SrSnP [P4/nmm, tetragonal] was studied in HSE06 with spin–orbit coupling, where its undoped Seebeck coefficient (600 K) equals -4 μV/K and its undoped Seebeck coefficient (900 K) equals -7 μV/K.

CdO [R3m] was studied in HSE06 with spin–orbit coupling, where its undoped Seebeck coefficient (600 K) equals -720 μV/K and its undoped Seebeck coefficient (900 K) equals -474 μV/K.

Sb2S3 (antimony sulfide) [R-3m, rhombohedral] was studied in HSE06 with spin–orbit coupling, where its undoped Seebeck coefficient (a, 300 K) equals -694 μV/K and its undoped Seebeck coefficient (c, 300 K) equals 702 μV/K.

Within r2SCAN with spin–orbit coupling, ScSbSe3 [R3m, rhombohedral] (remark: The undoped crystal's own electrons and holes change the coefficient by 10 μV/K or more up to 10¹⁸ per cm³ at 900 K, and the second set's often at heavier doping and lower temperature too. Those values hang on the gap, and on giving electrons and holes the same relaxation time. r2SCAN usually makes a gap too narrow. HSE06 gives these bands a gap of 0.98 eV) is found to have a undoped Seebeck coefficient (a, 900 K) of 27 μV/K.

Sr4BiAsO [I4mm, tetragonal] was studied in HSE06 with spin–orbit coupling, where its undoped Seebeck coefficient (a, 600 K) equals -32 μV/K, its undoped Seebeck coefficient (a, 900 K) equals -51 μV/K, its undoped Seebeck coefficient (c, 600 K) equals -1032 μV/K and its undoped Seebeck coefficient (c, 900 K) equals -702 μV/K.

VFe4AlSi2 [R-3m] was studied in HSE06 with spin–orbit coupling, where its undoped Seebeck coefficient (a, 900 K) equals 568 μV/K and its undoped Seebeck coefficient (c, 900 K) equals 514 μV/K.

Within r2SCAN with spin–orbit coupling, Sr3Ti2O5F4 [I4/mmm, tetragonal] is found to have a undoped Seebeck coefficient (a, 900 K) of -198 μV/K.

Within HSE06 with spin–orbit coupling, Ba2Ca2Bi2Se [I4/mmm] is found to have a undoped Seebeck coefficient (a, 600 K) of -4 μV/K and a undoped Seebeck coefficient (a, 900 K) of -7 μV/K.